Calculated properties

Within r2SCAN+D3, tetragonal LaO₄V (I4₁/amd, tetragonal) is found to have a formation energy from the elements of -3.29 eV atom⁻¹.